DFT results

Calculations on a surface N atom (bonded to 2 H and Si, and to Hf of the adsorbate; 0.2 Å above the adsorbate-free surface's top heavy atom) beside the adsorbed product of the step N-H* + Hf(NEt2)4 → N-Hf(NEt2)3* + HNEt2 on (0001) face of beta-Si3N4 bearing 6.0 NH2 and 6.0 NH species per square nanometre (0.67 nm⁻² coverage) with r²SCAN+rVV10 (remark: the product may have lower forms) yield a shortest N–H bond length of 1.01 Å, a d_max(N–H) of 1.02 Å, a N-Si bond distance of 1.76 Å and a N(surface)-Hf(adsorbate) bond distance of 2.73 Å.